DFT results

bare Cu(111), one impact of a neutral 25 eV Cl atom, incident along the normal, aimed at a point 0.1 Å from the highest Cu atom, on a line that passes 0.10 Å from Cu at the top and 1.36 Å from Cu 2.1 Å below the top, slab at 0 K / r²SCAN molecular dynamics (remark: one trajectory, not a mean) / largest depth attained by Cl along the inward normal from the uppermost host atom (negative above it): -1.19 angstrom / projectile–Cu d_min over the whole run: 1.31 angstrom / energy of the most energetic Cu recoil in the target: 22.48 eV